First-principles data

Task: estimate the rev-vdW-DF2 result for LaN2 (space group C2/c).
Answer: magnetic moment 0.00 μB per atom

Q: What does r2SCAN meta-GGA give for Hg2Mo2O7(010) surface (space group P-1)?
A: The γ_surf is 0.33 J/m2.

Q: What does GGA-PBEsol give for BaAuSb (space group P63/mmc)?
A: The incompressibility is 51 GPa.

Q: What does Boltzmann equation in r²SCAN+rVV10 give for AgTe2 (space group Pa-3) (remark: without scattering by electrons; metallic, and in good metals electrons carry most of the heat; the lattice part leaves out scattering by electrons, so may be too high)?
A: The highest-to-lowest directional ratio of lattice thermal conductivity κ_l at 300 K obtained by solving the BTE with r2SCAN force constants is 1.00, the minimum over directions of the lattice thermal conductivity κ_l at 300 K from r2SCAN Boltzmann transport is 0.88 W m⁻¹ K⁻¹ and the average κ_lat (r2SCAN+vdW, 300 K) is 0.88 W m⁻¹ K⁻¹.

Task: estimate the r2SCAN meta-GGA result for Hf4GaN2 (space group Cmcm).
Answer: shear elastic modulus 104 GPa and Young's modulus (Y) 266 GPa

Q: What does r2SCAN meta-GGA give for Li4Sm3Ge4 (space group Immm) (remark: 4f moments left out)?
A: The magnetic moment is 0.00 μB per atom.

Task: estimate the r2SCAN meta-GGA result for the (411) surface of Ti4Ga5 (space group I4/mmm).
Answer: γ_surf 1.71 J/m2

Q: What does r2SCAN meta-GGA give for BaTaO3 (space group Pm-3m)?
A: The average volume per atom is 13.7 Å³ per atom.